Formula, Space group, System, Functional, Electronic DOS in a window of about ±0.4 eV centered on the Fermi energy [states/eV per atom]
AuBi₂Cu₅Sn₄, "P3m1, trigonal", "Ag dopant on a Bi site (next to 6 Cu), 1 of 6 replaced", DFT-PBEsol, 0.353
Rh₄Sc₄Y₅, "I4/m, tetragonal", -, HISS, 0.667